[PBEsol] Al6As8BGa (P3m1) (remark: doubtful: the cell and its end members may not have kept one structure): ΔE_mix vs. P3m1 Al3GaAs4 and P3m1 Al3BAs4 = 9.394 meV atom⁻¹
[HSE06@PBE] MgZnTe2 (P3m1), (11-20) surface, 4.4 Å film: theoretical minimum direct band gap = 3.605 eV
[MACE-MPA-0 (machine-learned potential)] InGaScAlO6 (R3): elastic Debye temperature θ_D = 593.9 K
[PBEsol] O8ScTa2Y (P1): ρ_calc = 7.628 g cm⁻³, average nearest-neighbor distance = 2.021 Å, unit-cell parameter a = 5.065 Å, b-axis lattice constant = 5.121 Å, c-axis length = 5.292 Å, Y–neighbour distance averaged over the 7 closest atoms = 2.265 Å
[SevenNet-0 (machine-learned potential)] Al2GaO12P3 (C2): mean atomic volume = 13.7 Å^3/atom
[PBE+D3(BJ)] HfNbS4 (P2/m), atomically thin sheet, 3L: average nearest-neighbor distance = 2.486 Å, separation of the outermost nuclei along the surface normal = 14.52 Å, average interlayer distance d = 5.744 Å
[PBE] CoAl (P63/mmc), (10-10) surface, 4.6 Å film (remark: doubtful: it includes the strain energy of another functional's geometry): surface energy γ = 1.30 J/m^2
[PET-MAD-S 1.6 (machine-learned potential)] TaNbSe3 (P21/m), (010) surface, 3.4 Å film: surface energy γ = 0.67 J/m^2
[PBEsol] monoclinic zirconia(001) (P21/c), 7.8-Å-thick slab: surface energy γ = 1.44 J/m^2; vs experiment: ZrO2 (monoclinic, P21/c): mean surface energy 1.9 J/m² (surface enthalpy, derived from experimental data)
[SevenNet-l3i5 (machine-learned potential)] B2 RuSc(110), 9.1-Å-thick slab: surface energy γ = 1.49 J/m^2
[PET-OMat-S (machine-learned potential)] ordered Si0.5Ge0.5 (C2/c), V_Ge⁰, 64-atom host supercell, Si-rich regime: formation energy E_f = 3.07 eV
[LDA] ordered W0.5Mo0.5SeTe (P-6m2), W-site vanadium, 1/4 substitution (remark: doubtful: it includes the strain energy of another functional's geometry): energy of substitution = -0.41 eV
[PBEsol] zinc silicon nitride (ZnSiN2) (R3m), V_Zn⁰, calculated in a cell of 28 atoms: mean outward relaxation of the nearest neighbours around the defect = -0.034 Å, maximum host-atom displacement Δr_max = 0.096 Å
[SevenNet-0 (machine-learned potential)] HfO8SiTiZr (P2): elastic Debye temperature θ_D = 431.5 K
[PET-OMAD-S (machine-learned potential)] In2GaAlSb3As (Cm): polycrystalline longitudinal elastic wave velocity v_l = 3.832 km s⁻¹, transverse acoustic velocity v_T in polycrystalline form = 2.075 km s⁻¹, elastic Debye temperature θ_D = 221.9 K
[r2SCAN] PdSSe(100) (Pca21), 11.5-Å-thick slab (remark: doubtful: it includes the strain energy of another functional's geometry): surface energy γ = 0.64 J/m^2
[HSE06@PBE] CuPt-ordered Ga0.5Al0.5As(11-20), 18.0-Å-thick slab: theoretical bandgap energy = 1.50 eV
[MACE-MPA-0 (machine-learned potential)] In (Cmce), (001) surface, 5.1 Å film: surface energy γ = 0.33 J/m^2; vs experiment: In (I4/mmm): mean surface energy 0.63 J/m² (generally measured just below the melting point)
[revTPSS] Al3N5ScY (Cm): hole effective mass (harmonic mean over directions) = 0.559 m_0
[PBEsol] Ga2Al2As3Sb (Pmm2), Ge substituting for Sb, 1 in 4: energy of substitution = 0.59 eV
[LDA] alpha-tungsten disilicide(110), 11.3-Å-thick slab: surface energy γ = 2.61 J/m^2
[PBE] cesium tin(IV) iodide (Cs2SnI6) (Fm-3m): E_form = -1.07 eV/atom
[PBE] rock-salt NbC (Fm-3m), (001) surface, 13.4 Å film: work function Φ = 3.73 eV; vs experiment: NbC (Fm-3m): work function 4.02 eV (298 K)
[mBJ] Al2LaO12Y5 (Cm) (remark: doubtful): hole effective mass (harmonic mean over directions) = 2.268 m_0